gas-phase dissociative electron attachment e⁻ + SiCl3(StBu) → SiCl3 + StBu⁻
functional: r2SCAN-D4//ωB97X-D3(BJ)
remark: not checked against measurements
thermochemical threshold energy at 0 K: 1.57 eV

the gas-phase ion-pair formation e⁻ + PF2Br → PFBr⁺ + F⁻ + e⁻
functional: B2GP-PLYP-D3(BJ)//ωB97X-D3(BJ)
remark: not checked against measurements
thermochemical threshold energy at 0 K: 10.40 eV

gas-phase dissociative ionization e⁻ + GeCl(NMe2)2 → Ge(NMe2)2 + Cl⁺ + 2 e⁻
functional: ωB97M-V//ωB97X-D3(BJ)
remark: not checked against measurements
thermochemical threshold energy at 0 K: 15.18 eV

gas-phase dissociative electron attachment e⁻ + ZrCpF2 → ZrF2 + Cp⁻
functional: r2SCAN-D4//ωB97X-D3(BJ)
remark: not checked against measurements; a ground state's spin is unsure
thermochemical threshold energy at 0 K: 2.78 eV

the gas-phase dissociative ionization e⁻ + SnEt2Cl → SnEtCl + C2H5⁺ + 2 e⁻
functional: B2GP-PLYP-D3(BJ)//ωB97X-D3(BJ)
remark: not checked against measurements
thermochemical threshold energy at 0 K: 9.27 eV

AlFBr⁺ formation from gas-phase AlFBr2 (e⁻ + AlFBr2 → AlFBr⁺ + Br + 2e⁻)
functional: PBE0-D3(BJ)//ωB97X-D3(BJ)
remark: not checked against measurements
thermochemical threshold energy at 0 K: 12.27 eV

the gas-phase dissociative ionization e⁻ + SnCl3(NHtBu) → SnCl2(NHtBu)⁺ + Cl + 2 e⁻
functional: r2SCAN-D4//ωB97X-D3(BJ)
remark: not checked against measurements
thermochemical threshold energy at 0 K: 11.22 eV

gas-phase dissociative electron attachment e⁻ + Ru(Me-amd)2(CO)2 → Ru(Me-amd)2(CO)⁻ (rearranged) + CO, Me-amd: N,N'-dimethylacetamidinato
functional: PBE0-D3(BJ)//ωB97X-D3(BJ)
remark: not checked against measurements
thermochemical threshold energy at 0 K: 1.10 eV

gas-phase dissociative electron attachment e⁻ + ZnCl(OEt) → Zn(OEt)⁻ + Cl
functional: PBE0-D3(BJ)//ωB97X-D3(BJ)
remark: not checked against measurements
thermochemical threshold energy at 0 K: 2.80 eV

gas-phase ion-pair formation e⁻ + Ru(EtCp)Me(CO) → Ru(EtCp)(CO)⁺ + CH3⁻ + e⁻
functional: ωB97M-V//ωB97X-D3(BJ)
remark: not checked against measurements
thermochemical threshold energy at 0 K: 8.68 eV

electron-impact ion-pair formation from gas-phase CHF2CF2 giving C2HF3⁺ and F⁻, parent molecule: 1,1,2,2-tetrafluoroethyl radical
functional: CCSD(T)//ωB97X-D3(BJ)
remark: not checked against measurements
thermochemical threshold energy at 0 K: 9.23 eV

reaction RuCl2(g) + e⁻ → RuCl⁻(g) + Cl(g)
functional: ωB97M-V//ωB97X-D3(BJ)
remark: not checked against measurements
thermochemical threshold energy at 0 K: 2.57 eV

gas-phase dissociative ionization e⁻ + SiH3Et → SiH2Et + H⁺ + 2 e⁻
functional: B2GP-PLYP-D3(BJ)//ωB97X-D3(BJ)
remark: not checked against measurements
thermochemical threshold energy at 0 K: 17.42 eV

the gas-phase dissociative ionization e⁻ + AlCl2(OSiMe3) → AlCl(OSiMe3) + Cl⁺ + 2 e⁻
functional: r2SCAN-D4//ωB97X-D3(BJ)
remark: not checked against measurements
thermochemical threshold energy at 0 K: 17.98 eV

gas-phase dissociative electron attachment e⁻ + GeMe2Cl → GeMeCl + CH3⁻
functional: r2SCAN-D4//ωB97X-D3(BJ)
remark: not checked against measurements
thermochemical threshold energy at 0 K: 1.83 eV

dissociative electron ionisation of isolated GeCl(NH2)2 (products: GeCl(NH2), NH2⁺, 2 e⁻)
functional: CCSD(T)//ωB97X-D3(BJ)
remark: not checked against measurements
thermochemical threshold energy at 0 K: 12.55 eV